- MgRh2Zn2, thin (100)-oriented layer, thickness ≈ 14 Å, indices referred to the ordered cell, In substituted for the outermost Zn: PBEsol DOS near E_F (about ±0.2 eV) 0.401 states/eV per atom